| compound | space group | method | result |
|---|---|---|---|
| In3AuCa3Si2 | P-62m | DFT-r2SCAN | ⟨V_Bader⟩(Ca) 14.3 Å^3; ⟨V_Bader⟩(Au) 29.1 Å^3; ⟨V_Bader⟩(In) 24.4 Å^3; ⟨V_Bader⟩(Si) 31.1 Å^3 |
| GaInK2Br4 | P2/m | r2SCAN+rVV10 | ⟨V_Bader⟩(K) 21.7 Å^3; ⟨V_Bader⟩(In) 31.4 Å^3; ⟨V_Bader⟩(Ga) 25.9 Å^3; ⟨V_Bader⟩(Br) 43.0 Å^3 |